DFT results

Y,Ti-codoped polar orthorhombic (Pca2_1) ZrO$_2$ with Y on 12.5% and Ti on 6.25% of the cation sites and compensating vacancies on 3.12% of the O sites (zero stress, one Zr$_{26}$Y$_4$Ti$_2$O$_{62}$ SQS supercell, coherent switching, oxygen moving across the cation planes, Pbcm pathway) was studied in DFT (LDA) (remark: not checked against measurements; the polar phase is strongly distorted), where its polarization switching barrier equals 141.5 meV per formula unit, its total energy change on polarization reversal with the dopant configuration frozen equals 39.6 meV per formula unit and its P$_s$ along c (ΔP/2) equals 71.9 μC cm⁻².